Calculated properties

Formula & Case & Method & Remark & Result \\
\hline
surface reaction Hf(NH$_{2}$)_ads → Hf(NH)_ads + H_ads on HfN(100), Hf/N termination & - & optB88-vdW//rev-vdW-DF2 & this method puts whole depositions too far uphill; the program warned about an electronic state & reaction energy (each species adsorbed separately) -0.61 eV \\
reaction RuCp(CO)2* → Ru(CO)2* + (Cp)* on Ru(10-15) & - & rev-vdW-DF2 & this method puts whole depositions too far uphill & reaction energy (each species adsorbed separately) -0.28 eV \\
the reaction Ru(CH3NC(CH3)NCH2)* → Ru* + CH3NC(CH3)NCH2* on Al-terminated RuAl(100) & - & rev-vdW-DF2 & this method puts whole depositions too far uphill & reaction energy (each species adsorbed separately) 0.08 eV \\
native cobalt oxide, modelled as wurtzite CoO(0001) with 5.7 bridging OH/nm² & reaction O-H* + Hf(OiPr)4 → O-Hf(OiPr)3* + iPrOH (Hf(OiPr)4 = tetraisopropoxohafnium), 1.40 nm² supercell & optB88-vdW//r2SCAN+rVV10 & not checked against measurements; this method nearly closes the oxide's gap & reaction energy (from the separated reactants to the adsorbed products) -2.62 eV; reaction energy (from the separated reactants to the separated products) -1.92 eV; desorption energy of the gaseous product 0.69 eV \\
splitting of adsorbed IrF into iridium and fluorine adatoms on the (211) face of iridium already covered with 11.0 oxygen atoms per square nanometer & surface cell area 1.09 nm² & RPBE//rev-vdW-DF2 & this method puts whole depositions too far uphill; the layer rearranges into a higher form than its reference, and a lower one may exist; an adsorbed state may be short-lived; the search may have missed a lower arrangement of the layer & reaction energy (each species adsorbed separately) -0.10 eV \\
dissociation of SiCl$_{2}$OC(CH$_{3}$)(CHC(CH$_{3}$)(O))* into acac* and SiCl$_{2}$* on Si-terminated PtSi(011) (b < a < c setting) & acac: acetylacetonate & r2SCAN+rVV10//rev-vdW-DF2 & not checked against measurements & reaction energy (each species adsorbed separately) 1.00 eV \\
hydroxylated hexagonal La$_{2}$O$_{3}$(0001) (10.0 OH nm⁻²) & reaction OH* + MeSO3H → O3SMe* + H2O (surface group's replacement), 1.20 nm² surface cell & ωB97M-V//r2SCAN+rVV10 & not checked against measurements & reaction energy (from the separated reactants to the separated products, at the best site found) -1.84 eV \\
elementary step C$_{2}$H$_{2}$* → 2CH* on the Mo(111) surface & - & r2SCAN+rVV10//rev-vdW-DF2 & not checked against measurements & reaction energy (each species adsorbed separately) 0.14 eV \\
bare Si0.5Ge0.5(100), with buckled dimers (p(2×2)) & reaction PCl3 → PCl2* + Cl*, 1.22 nm² cell & r2SCAN+rVV10 & not checked against measurements; one random arrangement of the alloy & reaction energy (from the separated reactants to the adsorbed products) -2.87 eV \\
formation of 2 phosphorus adatoms from adsorbed P2 on silicon-terminated tetragonal WSi$_{2}$(112) & - & r2SCAN+rVV10//rev-vdW-DF2 & not checked against measurements; the surface itself rearranges & reaction energy (each species adsorbed separately) -0.33 eV \\
decomposition of adsorbed SiHI$_{3}$ to adsorbed SiI$_{3}$ and adsorbed H on silicon-terminated TiSi(210) (indexed with b < c < a) & - & optB88-vdW//rev-vdW-DF2 & not checked against measurements; an adsorbate has partly split & reaction energy (each species adsorbed separately) -0.35 eV \\
CH$_{2}$CHC* dissociation to CHCHC* and H* on C54-phase TiSi$_{2}$(131) with mixed Si/Ti termination (indexed with a < b < c) & - & r2SCAN+rVV10//rev-vdW-DF2 & not checked against measurements & reaction energy (each species adsorbed separately) 0.24 eV \\
hydrogen-terminated silicon (111) with one Si-H bond per top-layer atom & etch step (*Si)3Si• + ClF3(g) → (*Si)3SiF + ClF2(g) (the dangling bond taking F from ClF3), 1.15 nm² surface cell & HSE06-D3(BJ)//r2SCAN+rVV10 with a ωB97M-V cluster correction & not checked against measurements; other bonds change too & reaction energy (from the separated reactants to the separated products) -3.77 eV; reaction energy (from the separated reactants to the adsorbed products, before desorption) -3.51 eV \\
fluorinated α-Al$_{2}$O$_{3}$(0001) with 15.3 F/nm² & ligand transfer F* + Si(CH3)4 → CH3* + SiF(CH3)3, which hands CH3 to a top Al atom (originally bonded to 3 O and 3 F), 1.37 nm² surface cell & ωB97M-V//r2SCAN+rVV10 & not checked against measurements; a surface atom is also pulled from its site & reaction energy (from the separated reactants to the adsorbed products, before desorption) 1.68 eV \\
phosphosilicate glass (P/Si molar ratio 0.125, simulated as Si$_{32}$P$_{4}$O$_{74}$) & reaction Si-O + HF → Si-F + H-O of one molecule with one Si-O bond, lowest-lying among such bonds considered & rev-vdW-DF2 on r2SCAN+rVV10 geometries & the same calculation in r2SCAN+rVV10 missed its lab check on reaction energies; the glass is a bond-switching model & reaction energy (from the free gas and the empty glass, negative if favourable) -0.64 eV \\
reaction Mo((CH3)3CN)* → Mo(CH3C(CH2)(CH3)N)* + H* on Si-terminated hexagonal MoSi2(10-11) & - & rev-vdW-DF2 & this method puts whole depositions too far uphill & reaction energy (each species adsorbed separately) -0.02 eV \\
MoO(OH)* → MoO* + OH* on the Mo/N-terminated β-Mo$_{2}$N(001) surface & - & rev-vdW-DF2 & this method puts whole depositions too far uphill & reaction energy (each species adsorbed separately) 1.34 eV \\
amorphous SiO$_{2}$ surface bearing 4.1 OH groups per nm² & reaction O-H* + Zr(NMe2)4 → O-Zr(NMe2)3* + HNMe2 (Zr(NMe2)4 = tetrakis(dimethylamido)zirconium) at a full inhibitor layer of bis(dimethylamino)dimethylsilane (bound by SiMe2(NMe2)2 + H* → SiC4H12N* + C2H7N; 2.1 per nm²), less one molecule per cell,, 1.45 nm² supercell & HSE06-D3(BJ)//r2SCAN+rVV10 & not checked against measurements; one patch of a glass that a learned potential made; the reference layer relaxed to a lower form; the slab has a lower form & reaction energy (from the separated reactants to the adsorbed products) -2.12 eV; reaction energy (from the separated reactants to the separated products) -1.51 eV \\
surface reaction CH$_{3}$C(CH)O_ads → CH$_{3}$CCH_ads + O_ads on RhAl(110), Al/Rh termination & - & rev-vdW-DF2 & not checked against measurements & reaction energy (each species adsorbed separately) -0.58 eV \\
CHNH(a) → CNH(a) + H(a) on the Rh(111) facet & - & RPBE//rev-vdW-DF2 & not checked against measurements & reaction energy (each species adsorbed separately) -0.14 eV \\
Cu$_{2}$O(100) with 5.6×10¹⁴ cm⁻² bridging OH (copper native oxide model) & reaction Hf(OtBu)4 → Hf(OtBu)3* + OtBu* (with further changes of bonds; Hf(OtBu)4 = tetrakis(tert-butoxo)hafnium), 1.43 nm² supercell & HSE06-D3(BJ)//r2SCAN+rVV10 & not checked against measurements; other bonds change too & reaction energy (from the separated reactants to the adsorbed products, with the surface annealed) -1.50 eV \\
surface reaction SiCl$_{3}$N(C(CH$_{3}$)(NCH$_{3}$))(CH$_{3}$)(ads) → Me-amd(ads) + SiCl$_{3}$(ads) on CoSi(100) (Co/Si termination) & Me-amd: N,N'-dimethylacetamidinate & RPBE//rev-vdW-DF2 & not checked against measurements; a lower, chelated state may have been missed & reaction energy (each species adsorbed separately) -1.87 eV \\
amorphous HfO$_{2}$ surface bearing 6.7 OH groups per nm² & reaction OH* + Si(nBu)(OH)3 → C4H11O3Si* + H2O (Si(nBu)(OH)3 = butyltrihydroxysilane), 1.19 nm² supercell & rev-vdW-DF2//r2SCAN+rVV10 & not checked against measurements; one patch of a glass that a learned potential made & reaction energy (from the separated reactants to the adsorbed products) -1.69 eV; reaction energy (from the separated reactants to the separated products) -0.78 eV; desorption energy of the gaseous product 0.91 eV \\
bare Cu(111) slab & reaction [C5H4N]* + HfI4 → I* + [C5H4N]HfI3* at a full inhibitor layer of pyridine (bound by pyridine → C5H4N* + ½ H2; 4.7 per nm²), 1.48 nm² supercell & optB88-vdW//r2SCAN+rVV10 & not checked against measurements; a surface atom is drawn up, over an unknown barrier & reaction energy (from the separated reactants to the adsorbed products) 0.69 eV \\